DFT results

According to PBEsol on r2SCAN+rVV10 geometries, a polar o-phase (Pca21) Hf0.5Zr0.5O2 (111) layer between two grounded Ir (111) contacts (6 cation planes thick, ordered alloy, fcc Ir strained to fit the film, abrupt single-domain model, polarization counted from cubic fluorite, with 1/2 F added for each outermost cation at its top interface, at the bottom electrode) (remark: the same calculation in r2SCAN+rVV10 missed its lab check; includes any change in the interface's bonding) has a change in electron Schottky barrier height on polarization reversal (P away from minus toward the electrode) of -0.12 eV.
According to RPBE on r2SCAN+rVV10 geometries, a polar o-phase (Pca21) Hf0.5Zr0.5O2 (111) layer between two grounded Pt (111) contacts (6 cation planes thick, ordered alloy, fcc Pt strained to fit the film, abrupt single-domain model, polarization counted from cubic fluorite, with 1/2 N added for each outermost cation at its top interface, at the top electrode) (remark: the same calculation in r2SCAN+rVV10 missed its lab check; an electrode reconstructed; includes any change in the interface's bonding) has a change in electron Schottky barrier height on polarization reversal (P away from minus toward the electrode) of 0.70 eV.
According to spin-polarized r2SCAN+rVV10 on geometries relaxed without spin, a shorted capacitor of tetragonal (P4mm) PbZr0.5Ti0.5O3 (001) between Cr(001) electrodes (17 cation planes thick, ending in (Zr,Ti)O2, ordered alloy, bcc Cr strained to fit the film, abrupt single-domain model) (remark: the same calculation in r2SCAN+rVV10 missed its lab check; carriers spilled into the film in r2SCAN+rVV10, so barriers and fields reflect a pinned band edge, not the interface; includes any change in the interface's bonding) has a change in electron Schottky barrier height on polarization reversal (P away from minus toward the electrode) of 0.87 eV.
According to RPBE on r2SCAN+rVV10 geometries, a ferroelectric o-phase (Pca21) Hf0.5Zr0.5O2 (001) layer between two grounded Mo (110) contacts (single-domain cation-ordered film of 10 cation layers, sharp interfaces, bcc Mo electrodes strained to the film lattice, P relative to cubic fluorite) (remark: the same calculation in r2SCAN+rVV10 missed its lab check; includes any change in the interface's bonding) has a change in electron Schottky barrier height on polarization reversal (P away from minus toward the electrode) of 0.11 eV.
At the r2SCAN+rVV10 level, a ferroelectric o-phase (Pca21) Hf0.5Zr0.5O2 (001) layer between two grounded W (110) contacts (8 cation planes thick, ordered alloy, bcc W strained to fit the film, abrupt single-domain model, polarization counted from cubic fluorite, with Hf in place of all the outermost cations at its top interface, at the top electrode) (remark: this method missed its lab check; includes any change in the interface's bonding) shows a change in electron Schottky barrier height on polarization reversal (P away from minus toward the electrode) of -0.49 eV and an effective screening length λ_eff of -0.036 Å.
According to r2SCAN+rVV10, a short-circuited metal-insulator-metal stack (metal: Pd(001), insulator: wurtzite AlN(0001)) (8 cation layers thick, fcc Pd strained to match the film, abrupt interfaces, single domain) (remark: this method missed its lab check; includes any change in the interface's bonding) has a change in electron Schottky barrier height on polarization reversal (P away from minus toward the electrode) of 0.47 eV and an effective screening length λ_eff of 0.016 Å.
According to TASK on r2SCAN+rVV10 geometries, a polar orthorhombic Hf0.5Zr0.5O2(001) thin film (space group Pca2_1) with silicon-terminated CoSi2(001) top and bottom electrodes shorted together (8 cation planes thick, ordered alloy, fluorite-type CoSi2 strained to fit the film, abrupt single-domain model, polarization counted from cubic fluorite, with 1/2 H added for each outermost cation at its top interface, at the top electrode) (remark: the same calculation in r2SCAN+rVV10 missed its lab check; the electrode is strained by up to 5.1%; includes any change in the interface's bonding) has a change in electron Schottky barrier height on polarization reversal (P away from minus toward the electrode) of 0.51 eV.
At the TASK on r2SCAN+rVV10 geometries level, (0001)-oriented wurtzite Al0.67Sc0.33N between short-circuited titanium-terminated TiN(111) electrodes (8 cation planes thick, ordered alloy with zigzag chains of the rarer cation, rock-salt TiN strained to fit the film, abrupt single-domain model, with Nb in place of the metal of the electrode's first plane at its top interface, at the top electrode) (remark: the same calculation in r2SCAN+rVV10 missed its lab check; the electrode is strained by up to 5.6%; includes any change in the interface's bonding) shows a change in electron Schottky barrier height on polarization reversal (P away from minus toward the electrode) of -0.96 eV.
According to TASK on r2SCAN+rVV10 geometries, a ferroelectric o-phase (Pca21) ZrO2 (001) layer between two grounded Mo (110) contacts (8 cation planes thick, bcc Mo strained to fit the film, abrupt single-domain model, polarization counted from cubic fluorite, with 1 O removed for each outermost cation at its top interface, at the bottom electrode) (remark: the same calculation in r2SCAN+rVV10 missed its lab check; includes any change in the interface's bonding) has a change in electron Schottky barrier height on polarization reversal (P away from minus toward the electrode) of -0.14 eV.
At the LDA on r2SCAN+rVV10 geometries level, a shorted capacitor of polar (Pca21) ZrO2 (001) between VO2-ended SrVO3(001) electrodes (8 cation planes thick, cubic perovskite SrVO3 strained to fit the film, abrupt single-domain model, polarization counted from cubic fluorite) (remark: the same calculation in r2SCAN+rVV10 missed its lab check; the electrode is strained by up to 6.3%; an electrode reconstructed; sensitive to spin; includes any change in the interface's bonding) shows a change in electron Schottky barrier height on polarization reversal (P away from minus toward the electrode) of -1.37 eV.